Computed values

| crystal | space group | system | method | result |
|---|---|---|---|---|
| Cu | Fm-3m | Ta-H pair (Ta on Cu's site and interstitial H), 108-site supercell, 1.98 Å apart, sharing 4 host neighbours, H beside 5 Cu | DFT (r2SCAN) | relaxation volume change ΔV_rel on pairing 0.5 Å3; maximum displacement d_max of the host atoms 0.10 Å; Bader charge on Ta 1.18 e; minimum Ta-Cu distance 2.57 Å; displacement of Ta from the ideal lattice site 0.06 Å; Bader charge on H -0.36 e |
| Al | Fm-3m | Cu_Al–S_Al pair (with S off-center), 108-site supercell, 2.34 Å apart, on lattice sites 2.82 Å apart, sharing no host neighbours, S beside 4 Al | DFT (r2SCAN) | relaxation volume change ΔV_rel on pairing 2.2 Å3; maximum displacement d_max of the host atoms 0.05 Å; Bader charge on Cu -1.13 e; minimum Cu-Al distance 2.48 Å; displacement of Cu from the ideal lattice site 0.39 Å; Bader charge on S -1.61 e |